{"compound": "AlN", "system": "complex of an Y atom occupying an Al lattice site and an Al vacancy, spin state with total moment 2 μB for defect charge -1 and 1 μB for defect charge -2, metastable form of the defect at charge -2", "method": "HISS", "remark": "such values missed their lab check", "Franck–Condon shift d_FC in charge state -1, from the geometry of charge state -2 [eV]": 0.91, "Huang-Rhys parameter for charge state -1, from the relaxed geometry of charge state -2": 17, "ħΩ (charge -1, -1/-2 configuration coordinate) [meV]": 46, "Franck–Condon shift d_FC in charge state -2, from the geometry of charge state -1 [eV]": 0.92, "Huang-Rhys parameter for charge state -2, from the relaxed geometry of charge state -1": 18, "ħΩ (charge -2, -1/-2 configuration coordinate) [meV]": 46}
{"compound": "monoclinic HfO₂", "system": "complex of a C atom occupying an O lattice site and an interstitial H atom, O site, CN = 3 (Hf), d_avg = 2.08 Å, M = 0 μB (q = +1), 1 μB (q = 0)", "method": "r2SCAN", "remark": "it has rearranged away from the named sites; a lower electronic state was found; one charge is never the lowest (negative U); from an extrapolated curve; such values missed their lab check", "Franck–Condon shift d_FC in charge state 0, from the geometry of charge state +1 [eV]": 3.32}
{"compound": "quartz (SiO₂)", "space_group": "P3₂21", "system": "native O interstitial, spin state with total moment 1 μB for defect charge -1 and 0 μB for defect charge -2, metastable form of the defect at charge -2", "method": "HISS", "remark": "such values missed their lab check", "Franck–Condon shift d_FC in charge state -1, from the geometry of charge state -2 [eV]": 2.00, "Huang-Rhys parameter for charge state -1, from the relaxed geometry of charge state -2": 58, "ħΩ (charge -1, -1/-2 configuration coordinate) [meV]": 30, "Franck–Condon shift d_FC in charge state -2, from the geometry of charge state -1 [eV]": 2.30, "Huang-Rhys parameter for charge state -2, from the relaxed geometry of charge state -1": 55, "ħΩ (charge -2, -1/-2 configuration coordinate) [meV]": 38}
{"compound": "4H-SiC", "system": "complex of a P atom occupying a Si lattice site and an interstitial H atom, quasi-cubic (k) Si site, total magnetic moment 0 μB for q = +2 and 1 μB for q = +1, metastable configuration for q = +1", "method": "r2SCAN", "remark": "one charge is never the lowest (negative U); it has rearranged away from the named sites; the pair isn't bound at some charges; such values missed their lab check", "Franck–Condon shift d_FC in charge state +2, from the geometry of charge state +1 [eV]": 0.75}